- the gas-phase dissociative electron attachment e⁻ + MeSO3H → CH3SO2 + OH⁻, parent molecule: methanesulfonic acid: r2SCAN-D4//ωB97X-D3(BJ) (remark: not checked against measurements) thermochemical threshold at 0 K 1.92 eV